Calculated properties

## Al4NiPt2Co (#6)
r2SCAN meta-GGA results
mean distance from the Al site to its first shell of neighbours: 2.549 Å